Computed values

compound, symmetry, functional, net magnetic moment μ [μB per atom]
triclinic Cs3CoO3I, P-1, r2SCAN+U+rVV10, 0.00
orthorhombic LaRe2Si2, Imma, r²SCAN, 0.00
tetragonal AgSi2BP4, I-42m, HSEsol, 0.00
rhombohedral B2As4O9, R3, r2SCAN+rVV10, 0.00
tetragonal KRh2As2, I4/mmm, r²SCAN, 0.00
orthorhombic LuPtSi2, Immm, GGA-PBE, 0.00
wurtzite-kesterite Ag2ZnSiS4, -, r²SCAN, 0.00
rhombohedral Li2MnVF6, R3, r2SCAN+U, 0.00
hexagonal Zr2V3Sb, P63/mmc, GGA-PBE, 0.00
monoclinic ordered W0.5Mo0.5F3, P2/c, r²SCAN, 0.00
orthorhombic RbMnFeF6, Imma, GGA-PBE, 0.00
Ti5Sn2S12, C2/m, r2SCAN+rVV10, 0.00
trigonal SrLa3Al8, P3m1, r²SCAN, 0.00
monoclinic Tl5AsS4, Cm, GGA-PBEsol, 0.00
tetragonal Fe2Ru6AlSi3, P4/mmm, r²SCAN, 0.00
tetragonal ordered ZnTe0.75Se0.25, P-4m2, r2SCAN+rVV10, 0.00